With PBE perturbation theory with r2SCAN-D4 force constants, we obtain for ZIF(Cd) with Cl at ligand site 2 and N at sites 4 and 5 a static permittivity of 2.11.
Calculations on CAN-SiGeO<sub>4</sub> with 12 bridging CH<sub>2</sub> groups with PBE perturbation theory for the electronic part and Born charges, with r2SCAN-D4 force constants yield a static permittivity of 3.90.
Calculations on ZIF(Cd) with F at ligand site 2 and N at sites 4 and 5 with PBE-D3 yield a static permittivity of 2.03, a density of 0.899 g/cm³ and a largest sphere that fits of 13.9 Å.
With PBE perturbation theory for the electronic part and Born charges, with r2SCAN-D4 force constants, we obtain for SiO<sub>2</sub> (ATO framework) with 6 NH linkages a static permittivity of 3.85.
With PBE perturbation theory for the electronic part and Born charges, with r2SCAN-D4 force constants, we obtain for TON-type SiGeO4 with 2 CF2 bridges a static permittivity of 4.09.
Calculations on CHA-type SiO2 with 10 CF2 bridges with PBE-D4 yield a static permittivity of 3.37, a binding of H2O of 38.3 kJ/mol and a density of 1.92 g/cm³.
Calculations on ZIF(Zn) with Br at ligand site 2 and Cl at sites 4 and 5 with PBE perturbation theory with r2SCAN-D4 force constants yield a static permittivity of 2.57.
Calculations on laumontite-type SiO<sub>2</sub> with 6 –S– linkages with PBE perturbation theory for the electronic part and Born charges, with r2SCAN-D4 force constants yield a static permittivity of 3.82.
Calculations on LAU-type SiGeO4 with 4 NH bridges with PBE perturbation theory for the electronic part and Born charges, with r2SCAN-D4 force constants yield a static permittivity of 4.01.
Calculations on ZIF(Zn) with Cl at ligand site 2 and H at sites 4 and 5 with PBE perturbation theory with r2SCAN-D4 force constants yield a static permittivity of 2.07.